Simulation summary

According to MACE-MPA-0 (machine-learned potential), the (100) surface plane of tetragonal Pt3W (I4/mmm) (thickness t = 5.9 Å) has a surface energy γ of 2.2 J/m2. At the PBEsol level, the (11-20) surface plane of rhombohedral ordered Cd0.5Zn0.5O (R3m) (thickness t = 8.4 Å) shows a surface energy γ of 0.8 J/m2.